Computed values

[PBEsol] Ga2AlP3 (C222): mean electron effective mass = 0.37 electron masses
[HSE06] BeCd3Te4 (I-42m), (100) surface, 6.3 Å film: mean distance to the nearest neighbour = 2.532 Å, distance between the film's outermost nuclei = 6.466 Å, shortest distance between two atoms = 2.362 Å
[PBEsol] Hf2TiMo3N6 (P1): density of states within about 0.4 eV of the Fermi level = 0.298 states/eV per atom
[HISS] Zr3S2Se4, isolated sheet: calculated widest gap near the Fermi level = 1.770 eV, calculated gap between filled and empty levels = 1.770 eV
[HSE06+D3] Ga2TeSe (P6_3mc), isolated sheet, 2L: mean distance to the nearest neighbour = 2.507 Å, height between the outermost atoms = 13.30 Å, mean spacing of the layers = 8.448 Å
[r2SCAN] RhPdZnGa (P4mm), neutral Rh on the Ga site (RhGa), simulation box of 32 atoms: mean outward shift of the defect site's first shell of neighbours = 0.005 Å, largest shift of a host atom = 0.129 Å
[rev-vdW-DF2] Sn2Sb2STe4 (C2/m): volume = 30.7 Å³ per atom
[HSE06] Rb2MgCl2Br2 (I4/mmm), (100) surface, 10.0 Å thick film: mean distance to the nearest neighbour = 2.782 Å, distance between the film's outermost nuclei = 7.845 Å, shortest distance between two atoms = 2.447 Å